First-principles data

Calculations on SnGe₃S₂TeSe [Cm] with PET-OMat-S (machine-learned potential) yield a volume of 24.9 Å³ per atom. Calculations on Sc₃Te₄ [C2/m] with DFT (PBEsol) yield a volume of 27.5 Å³ per atom. Calculations on WSTe [F4̄3m] with PET-OMAD-S (machine-learned potential) yield a volume of 21.8 Å³ per atom. With DFT (r2SCAN), we obtain for Hf2Nb2C3 [C2/m] a volume of 13.4 Å³ per atom. Calculations on Na2Cd2PBi [Cm] with DFT (PBEsol) yield a volume of 25.2 Å³ per atom. With DFT (PBEsol), we obtain for Ti₄CoAl₃ [Cm] a volume of 15.1 Å³ per atom. With hybrid DFT (HSE06), we obtain for IrPt2AgO6 [R3] a volume of 11.5 Å³ per atom. Calculations on La₄AlInO [I4mm] with SevenNet-0 (machine-learned potential) yield a volume of 29.9 Å³ per atom.